DFT results

- W (110), bare, butylsilane adsorbed, 1.13 nm² supercell: transition-state theory on optB88-vdW//r²SCAN+rVV10 (remark: not checked against measurements) Arrhenius activation energy of molecular desorption (250 °C) 2.86 eV, log10 of the rate constant of molecular desorption in s⁻¹ (150 °C) -15.4, log10 of the rate constant of molecular desorption in s⁻¹ (250 °C) -8.9, log10 of the rate constant of molecular desorption in s⁻¹ (350 °C) -4.5, log10 of the rate constant of molecular desorption in s⁻¹ (450 °C) -1.3
- methylated amorphous SiO2 (a model of SiOCH), with 2.8 Si-CH3 and 1.4 OH per nm², triethylaluminium adsorbed, 1.45 nm² cell: transition-state theory on rev-vdW-DF2//r²SCAN+rVV10 (remark: not checked against measurements; one patch of a glass that a learned potential made; the slab may have a lower form) Arrhenius activation energy of molecular desorption (250 °C) 0.86 eV, log10 of the rate constant of molecular desorption in s⁻¹ (150 °C) 9.0, log10 of the rate constant of molecular desorption in s⁻¹ (250 °C) 11.0, log10 of the rate constant of molecular desorption in s⁻¹ (350 °C) 12.3
- amorphous Si3N4 with 4.3 NH2 and 4.3 NH per 100 Å² of surface, (benzene)(1,3-cyclohexadiene)ruthenium adsorbed on a full inhibitor layer of acetylacetone (enol) (bound by Hacac + NH2* → C5H7O2* + NH3; 3.4 per nm²), less one molecule per cell,, 1.16 nm² supercell: transition-state theory on optB88-vdW//r²SCAN+rVV10 (remark: not checked against measurements; one patch of a glass that a learned potential made; the slab has a lower form; with estimated vibrations) Arrhenius activation energy of molecular desorption (250 °C) 0.75 eV, log10 of the rate constant of molecular desorption in s⁻¹ (150 °C) 8.9, log10 of the rate constant of molecular desorption in s⁻¹ (250 °C) 10.6, log10 of the rate constant of molecular desorption in s⁻¹ (350 °C) 11.8
- amorphous HfO2 surface bearing 6.7 OH groups per nm², (cyclopentadienyl)tris(dimethylamido)hafnium adsorbed on a full inhibitor layer of ethanethiol (bound by EtSH + OH* → C2H5S* + H2O; 3.3 per nm²), 1.19 nm² supercell: transition-state theory on HSE06-D3(BJ)//r²SCAN+rVV10 (remark: not checked against measurements; one patch of a glass that a learned potential made; with estimated vibrations) Arrhenius activation energy of molecular desorption (250 °C) 0.89 eV, log10 of the rate constant of molecular desorption in s⁻¹ (150 °C) 8.4, log10 of the rate constant of molecular desorption in s⁻¹ (250 °C) 10.5, log10 of the rate constant of molecular desorption in s⁻¹ (350 °C) 11.9
- hydroxylated m-ZrO2(-111) slab carrying 4.5 bridging OH per nm², tetrakis(tert-butoxo)hafnium adsorbed, 1.33 nm² supercell: transition-state theory on ωB97M-V//r²SCAN+rVV10 (remark: not checked against measurements; includes a rearrangement of the surface) Arrhenius activation energy of molecular desorption (250 °C) 2.86 eV, log10 of the rate constant of molecular desorption in s⁻¹ (150 °C) -9.4, log10 of the rate constant of molecular desorption in s⁻¹ (250 °C) -2.9, log10 of the rate constant of molecular desorption in s⁻¹ (350 °C) 1.5, log10 of the rate constant of molecular desorption in s⁻¹ (450 °C) 4.7
- a-Si2N2O with NH2, OH and NH surface densities of 1.7, 3.4 and 3.4 nm⁻², SiCl4 adsorbed, 1.18 nm² supercell: transition-state theory on optB88-vdW//r²SCAN+rVV10 (remark: not checked against measurements; one patch of a glass that a learned potential made; the slab has a lower form) Arrhenius activation energy of molecular desorption (250 °C) 0.44 eV, log10 of the rate constant of molecular desorption in s⁻¹ (150 °C) 10.4, log10 of the rate constant of molecular desorption in s⁻¹ (250 °C) 11.4, log10 of the rate constant of molecular desorption in s⁻¹ (350 °C) 12.1, log10 of the rate constant of molecular desorption in s⁻¹ (450 °C) 12.5
- bare TiC(100), MoCl5 adsorbed, 1.21 nm² cell: transition-state theory on rev-vdW-DF2//r²SCAN+rVV10 (remark: not checked against measurements) Arrhenius activation energy of molecular desorption (250 °C) 3.90 eV, log10 of the rate constant of molecular desorption in s⁻¹ (150 °C) -27.1, log10 of the rate constant of molecular desorption in s⁻¹ (250 °C) -18.2, log10 of the rate constant of molecular desorption in s⁻¹ (350 °C) -12.2, log10 of the rate constant of molecular desorption in s⁻¹ (450 °C) -7.8
- Co (0001), bare, HfCl4 adsorbed on a full inhibitor layer of bis(dimethylamino)dimethylsilane (bound by SiMe2(NMe2)2 → SiC6H17N2* + ½ H2; 0.7 per nm²), 1.47 nm² supercell: transition-state theory on rev-vdW-DF2//r²SCAN+rVV10 (remark: not checked against measurements; with estimated vibrations) Arrhenius activation energy of molecular desorption (250 °C) 1.97 eV, log10 of the rate constant of molecular desorption in s⁻¹ (150 °C) -6.0, log10 of the rate constant of molecular desorption in s⁻¹ (250 °C) -1.5, log10 of the rate constant of molecular desorption in s⁻¹ (350 °C) 1.5
- pristine TiN(100), MoOF4 adsorbed on a full inhibitor layer of butanethiol (bound by BuSH → C4H9S* + ½ H2; 5.6 per nm²), 1.78 nm² supercell: transition-state theory on rev-vdW-DF2//r²SCAN+rVV10 (remark: not checked against measurements; its electronic state is in doubt; the adsorbed precursor is ionized, so this holds only at about one per cell; the reference layer relaxed to a lower form; with estimated vibrations) Arrhenius activation energy of molecular desorption (400 °C) 0.43 eV, log10 of the rate constant of molecular desorption in s⁻¹ (250 °C) 11.7, log10 of the rate constant of molecular desorption in s⁻¹ (400 °C) 12.7
- Ru (0001), bare, HfCl4 adsorbed on a full inhibitor layer of thiophene (bound by thiophene → C4H4S*; 2.5 per nm²), less one molecule per cell,, 1.57 nm² supercell: transition-state theory on optB88-vdW//r²SCAN+rVV10 (remark: not checked against measurements; with estimated vibrations) Arrhenius activation energy of molecular desorption (250 °C) 1.35 eV, log10 of the rate constant of molecular desorption in s⁻¹ (150 °C) 1.5, log10 of the rate constant of molecular desorption in s⁻¹ (250 °C) 4.6, log10 of the rate constant of molecular desorption in s⁻¹ (350 °C) 6.7
- amorphous TiO2 surface bearing 4.1 OH groups per nm², H2O adsorbed on a full inhibitor layer of acetic acid (bound by AcOH + OH* → C2H3O2* + H2O; 4.1 per nm²), 1.46 nm² supercell: transition-state theory on ωB97M-V//r²SCAN+rVV10 (remark: r2SCAN+rVV10 missed its lab check on layers' densities and losses; includes a rearrangement of the surface; one patch of a glass that a learned potential made) Arrhenius activation energy of molecular desorption (250 °C) 0.49 eV, log10 of the rate constant of molecular desorption in s⁻¹ (150 °C) 11.5, log10 of the rate constant of molecular desorption in s⁻¹ (250 °C) 12.6
- Pt (111), bare, HfCl4 adsorbed on a full inhibitor layer of bis(dimethylamino)dimethylsilane (bound by SiMe2(NMe2)2 → SiC6H17N2* + ½ H2; 1.2 per nm²), less one molecule per cell,, 1.67 nm² supercell: transition-state theory on optB88-vdW//r²SCAN+rVV10 (remark: not checked against measurements; a better pose may have been missed; with estimated vibrations) Arrhenius activation energy of molecular desorption (250 °C) 2.02 eV, log10 of the rate constant of molecular desorption in s⁻¹ (150 °C) -6.9, log10 of the rate constant of molecular desorption in s⁻¹ (250 °C) -2.3, log10 of the rate constant of molecular desorption in s⁻¹ (350 °C) 0.8
- amorphous MoO3 with an OH density of 4.1 nm⁻², as a model of native Mo oxide, tris(acetylacetonato)ruthenium adsorbed, 1.46 nm² supercell: transition-state theory on HSE06-D3(BJ)//r²SCAN+rVV10 (remark: not checked against measurements; an electron probably moves on adsorption; one patch of a glass that a learned potential made; the adsorbed molecule is an ion) Arrhenius activation energy of molecular desorption (250 °C) 1.84 eV, log10 of the rate constant of molecular desorption in s⁻¹ (150 °C) -2.1, log10 of the rate constant of molecular desorption in s⁻¹ (250 °C) 2.1, log10 of the rate constant of molecular desorption in s⁻¹ (350 °C) 5.0, log10 of the rate constant of molecular desorption in s⁻¹ (450 °C) 7.0
- OH-terminated wz-CoO(0001), 5.7 bridge-bonded OH per nm², a model for cobalt's native oxide, tetraisopropoxohafnium adsorbed, 1.40 nm² supercell: transition-state theory on HSE06-D3(BJ)//r²SCAN+rVV10 (remark: not checked against measurements; includes a rearrangement of the surface) Arrhenius activation energy of molecular desorption (250 °C) 2.74 eV, log10 of the rate constant of molecular desorption in s⁻¹ (150 °C) -10.3, log10 of the rate constant of molecular desorption in s⁻¹ (250 °C) -4.1, log10 of the rate constant of molecular desorption in s⁻¹ (350 °C) 0.2, log10 of the rate constant of molecular desorption in s⁻¹ (450 °C) 3.2
- bare Mo(110), MoO2Cl2 adsorbed on a full inhibitor layer of 2,2,6,6-tetramethyl-3,5-heptanedione (enol) (bound by Hthd → C11H19O2* + ½ H2; 1.3 per nm²), less one molecule per cell,, 1.54 nm² cell: transition-state theory on optB88-vdW//r²SCAN+rVV10 (remark: not checked against measurements; with estimated vibrations) Arrhenius activation energy of molecular desorption (400 °C) 4.34 eV, log10 of the rate constant of molecular desorption in s⁻¹ (250 °C) -23.7, log10 of the rate constant of molecular desorption in s⁻¹ (400 °C) -14.3, log10 of the rate constant of molecular desorption in s⁻¹ (550 °C) -8.4
- Cu (111), bare, acetic acid adsorbed, 0.88 nm² supercell: transition-state theory on rev-vdW-DF2//r²SCAN+rVV10 (remark: this method missed its lab check on desorption) Arrhenius activation energy of molecular desorption (250 °C) 0.39 eV, log10 of the rate constant of molecular desorption in s⁻¹ (150 °C) 11.4, log10 of the rate constant of molecular desorption in s⁻¹ (250 °C) 12.3, log10 of the rate constant of molecular desorption in s⁻¹ (350 °C) 12.9